Calculated properties

1. Si(001)-2x1:Cl, reaction Ge2H6(g) + Cl* → GeH3* + GeH3Cl(g) (exchange with a surface group; the two bonds swap partners) at a surface Si atom, 2.36 nm² slab cell: RPBE//r2SCAN+rVV10 (remark: not checked against measurements) adsorption energy prior to reaction, negative for binding 0.15 eV, ΔE_rxn from the separated reactants to the separated products, at the most favourable site found 0.25 eV
2. (100)-oriented Si0.5Ge0.5 with every surface dimer passivated as Si–OH and Ge–H, on alternate sides of the dimer row, etch step (*Ge)(*GeH)(*Si)Si(OH) + HBr(g) → (*Ge)(*GeH)(*Si)SiBr + H2O(g) (HBr replacing OH), initial d(Si–O) = 1.66 Å, d(Si–Si) = 2.36 Å, d(Si–Ge) = 2.40 and 2.47 Å at the reacting Si, 1.66 Å bond cleaved, 1.22 nm² supercell: HSE06-D3(BJ)//r2SCAN+rVV10 (remark: not checked against measurements; one random arrangement of the alloy) pre-reaction adsorption energy (negative = favorable) -0.49 eV, relative energy of the separated products (separated reactants = 0) -0.45 eV, ΔE (separated reactants → adsorbed products) -0.81 eV, E_des of the gaseous product 0.36 eV
3. clean Cu(111), reaction MoCl5 → MoCl4* + Cl* (dissociative adsorption), 0.88 nm² slab cell: RPBE//r2SCAN+rVV10 (remark: not checked against measurements) adsorption energy prior to reaction, negative for binding -0.82 eV, reaction energy relative to the separated reactants -0.76 eV, best-site reaction energy, separated reactants to product (best of the sites found) -0.84 eV
4. hydroxylated (0001) surface of α-quartz SiO2 with 9.7 geminal Si-OH groups per nm², etch step (*O)Si(OH)3 + H3PO4(g) → *OH + Si(OH)3(OPO(OH)2)(g) (H3PO4 breaking the last Si-O back bond; once the site has reacted with 1 H2O), periodic slab with a lateral area of 1.44 nm²: HSE06-D3(BJ)//r2SCAN+rVV10 with a ωB97M-V cluster correction (remark: not checked against measurements) pre-reaction adsorption energy (negative = favorable) -1.15 eV, relative energy of the separated products (separated reactants = 0) 0.56 eV, ΔE (separated reactants → adsorbed products) -0.89 eV, E_des of the gaseous product 1.45 eV
5. otherwise hydrogen-terminated 4H-SiC(000-1) surface, reaction H(g) + F* → HF(g) (abstraction by a radical) at a surface C atom, H on an adjacent C atom, 0.98 nm² surface cell: HSE06-D3(BJ)//r2SCAN+rVV10 with a ωB97M-V cluster correction (remark: not checked against measurements) adsorption energy prior to reaction (negative values indicate binding) -0.01 eV, ΔE from infinitely separated reactants to infinitely separated products -1.57 eV, energy of the adsorbed products relative to the separated reactants, prior to desorption -1.93 eV, energy required to desorb the gaseous product 0.37 eV
6. clean a-InGaZnO4, etch step *Zn + *OH + HF(g) → *Zn-F + H2O(g) (HF turning OH into H2O, with its F going to Zn; once the site has reacted with 1 HF), lateral cell area of 1.16 nm²: rev-vdW-DF2//r2SCAN+rVV10 (remark: not checked against measurements; one patch of a glass that a learned potential made) pre-reaction adsorption energy, negative for a bound state -0.17 eV, ΔE (separated reactants → separated products, best site) 0.27 eV
7. H-covered AlN(0001)-2×2 with N adatoms, reaction AlCl3(g) + H* → AlCl2* + HCl(g) (exchange with a surface group; the molecule's Cl atom bonds to the surface group's H atom, and the rest of the molecule stays on the surface) at a surface N adatom, 1.00 nm² cell: RPBE//r2SCAN+rVV10 (remark: not checked against measurements) adsorption energy prior to reaction, negative for binding -0.86 eV, reaction energy after desorption of the gaseous product, relative to the separated reactants 0.56 eV
8. hydroxylated monoclinic HfO2(001) surface with a bridging OH density of 7.6 nm⁻², reaction O-H* + TaCl5 → O-TaCl4* + HCl (first ligand exchange), 1.06 nm² slab cell: rev-vdW-DF2//r2SCAN+rVV10 (remark: not checked against measurements) adsorption energy prior to reaction, negative for binding -1.84 eV, ΔE_rxn from the separated reactants to the separated products, at the most favourable site found -1.63 eV
9. adsorbate-free anatase TiO2(101), etch step *Ti + *OH + HF(g) → *Ti-F + H2O(g) (HF turning OH into H2O; once the site has reacted with 1 HF), lateral cell area of 1.16 nm²: ωB97M-V//r2SCAN+rVV10 (remark: not checked against measurements) pre-reaction adsorption energy, negative for a bound state -0.75 eV, ΔE_r from isolated reactants to desorbed products -0.10 eV, ΔE_rxn (separated reactants → adsorbed products, before desorption) -0.92 eV
10. uncovered Si0.75Ge0.25(001) growth surface with 2×1 surface symmetry, reaction SiH4(g) → SiH3* + H* (dissociative adsorption) at the two atoms of one dimer (bare Si and bare Si), 2.41 nm² slab cell: rev-vdW-DF2//r2SCAN+rVV10 (remark: not checked against measurements; one random arrangement of the alloy) adsorption energy prior to reaction, negative for binding -0.36 eV, reaction energy relative to the separated reactants -1.98 eV
11. HfF4(100), ligand transfer F* + Hhfac → hfac* + HF, which hands hfac to a top Hf atom (originally bonded to 6 F), lateral cell area of 1.52 nm²: r2SCAN+rVV10 (remark: not checked against measurements) pre-reaction adsorption energy, negative for a bound state -1.58 eV, ΔE_r from isolated reactants to desorbed products -0.75 eV, ΔE_rxn (separated reactants → adsorbed products, before desorption) -1.35 eV, energy change on desorption of the gaseous product 0.59 eV
12. hydroxylated wurtzite ZnO(0001) (5.6 bridging OH nm⁻²), reaction O-H* + Sn(OMe)4 → O-Sn(OMe)3* + MeOH (first ligand exchange), 1.08 nm² slab cell: r2SCAN+rVV10 (remark: not checked against measurements; other bonds change too; the polar slab has an unscreened field) adsorption energy prior to reaction, negative for binding -3.35 eV
13. bare Si(001)-2×1 surface with one Ga atom buried just below the reaction site, reaction Si2H6(g) → Si2H5* + H* (dissociative adsorption) at the two atoms of one dimer (bare Si and bare Si), 2.36 nm² slab cell: rev-vdW-DF2//r2SCAN+rVV10 (remark: not checked against measurements) adsorption energy prior to reaction, negative for binding -0.53 eV, reaction energy relative to the separated reactants -2.28 eV
14. β-Si3N4(0001) with 6.0 surface NH2 and 6.0 surface NH species per square nanometre, reaction N-Hf(NEtMe)3* + N2H4 → N-Hf(NEtMe)2(NHNH2)* + HNEtMe (co-reactant's ligand exchange; following N-H* + Hf(NEtMe)4 → N-Hf(NEtMe)3* + HNEtMe; the grafted Hf is bonded to one NH and one NH2 of the surface), 1.50 nm² slab cell: rev-vdW-DF2//r2SCAN+rVV10 (remark: not checked against measurements) adsorption energy prior to reaction, negative for binding -0.76 eV, reaction energy after desorption of the gaseous product, relative to the separated reactants -0.17 eV, ΔE_rxn from the separated reactants to the separated products, at the most favourable site found -0.45 eV, ΔE_rxn from the separated reactants to the adsorbed products, prior to desorption -0.26 eV, ΔE_des of the gaseous product 0.09 eV